Computed values

When NbTaS4 [R3m] (at 1.5 GPa) is calculated with PBE+D3(BJ), the electronic density of states near the Fermi level (within about 0.2 eV) is 0.785 states/eV per atom. When Ti₂AlC MAX phase (under 12 GPa pressure) is calculated with LDA, the electronic density of states near the Fermi level (within about 0.2 eV) is 0.336 states/eV per atom. When LiYTa [P6₃/mmc, no. 194] is calculated with PBE, the electronic density of states near the Fermi level (within about 0.2 eV) is 1.264 states/eV per atom. When Cu3Cd3P4 [P-43m] is calculated with PBE, the electronic density of states near the Fermi level (within about 0.2 eV) is 0.489 states/eV per atom. When La₂Sb [I4/mmm, no. 139] (+1% equibiaxial strain in (001)) is calculated with PBE, the electronic density of states near the Fermi level (within about 0.2 eV) is 1.391 states/eV per atom, the ΔE vs. the undeformed cell is 1.848 meV per atom and the mean in-plane stress (negative in compression) is 0.864 GPa. When Ti₃Ga [P6₃/mmc, no. 194] (constrained to the Ti₃Sn lattice) is calculated with r2SCAN (remark: doubtful), the electronic density of states near the Fermi level (within about 0.2 eV) is 0.729 states/eV per atom. When FeRhPtAl [Pmmm] (at 4.5 GPa) is calculated with optB88-vdW, the electronic density of states near the Fermi level (within about 0.2 eV) is 0.793 states/eV per atom, the ⟨v_F⟩ is 2.853 10⁵ m/s, the spin polarisation in the vicinity of the Fermi level is -73.02 % and the max. atomic spin moment m_s is 2.986 μ_B. We ran vdW-DF-C09 on HgGaSeTe [P4/mmm, no. 123] and found that its electronic density of states near the Fermi level (within about 0.2 eV) is 0.386 states/eV per atom and its ⟨v_F⟩ is 7.951 10⁵ m/s. We ran rVV10 on FeMn₂ [P3̄m1, no. 164] (remark: doubtful) and found that its electronic density of states near the Fermi level (within about 0.2 eV) is 1.847 states/eV per atom and its ⟨v_F⟩ is 2.751 10⁵ m/s. We ran r2SCAN on L12 TiPt3 [Pm-3m] (remark: doubtful) and found that its electronic density of states near the Fermi level (within about 0.2 eV) is 0.291 states/eV per atom. When SrCaCo2O4 [I4/mmm] is calculated with PBE, the electronic density of states near the Fermi level (within about 0.2 eV) is 0.676 states/eV per atom, the spin polarisation in the vicinity of the Fermi level is -74.76 % and the max. atomic spin moment m_s is 1.769 μ_B. We ran r2SCAN on TiNiSi₂ [P4/mmm, no. 123] and found that its electronic density of states near the Fermi level (within about 0.2 eV) is 0.437 states/eV per atom and its ⟨v_F⟩ is 4.562 10⁵ m/s. We ran PBE on Ag₃In [Cmmm, no. 65] and found that its electronic density of states near the Fermi level (within about 0.2 eV) is 0.301 states/eV per atom. When Fe5W3 [Im-3m] is calculated with WC, the electronic density of states near the Fermi level (within about 0.2 eV) is 1.070 states/eV per atom, the spin polarisation in the vicinity of the Fermi level is 32.39 % and the max. atomic spin moment m_s is 2.412 μ_B. When Ga₄NAs₃ [R3m, no. 160] is calculated with LAK, the electronic density of states near the Fermi level (within about 0.2 eV) is 0.064 states/eV per atom. We ran r2SCAN on Mn₂FePtNi₄ [Pmm2, no. 25] (+3% equibiaxial strain in (010)) and found that its electronic density of states near the Fermi level (within about 0.2 eV) is 0.636 states/eV per atom, its spin polarisation in the vicinity of the Fermi level is -44.74 % and its max. atomic spin moment m_s is 3.684 μ_B.